Calculated properties

Task: estimate the derived from r2SCAN and from harmonic phonons (PBEsol) result for Li2GeWO6 in R3.
Answer: harmonic heat capacity per volume at 298 K by PBEsol 3.24 MJ/(m³·K)

Q: What does derived from r2SCAN and from harmonic phonons (PBEsol) give for Li4TcO5 in I4/m?
A: The harmonic heat capacity per volume at 298 K by PBEsol is 3.65 MJ/(m³·K).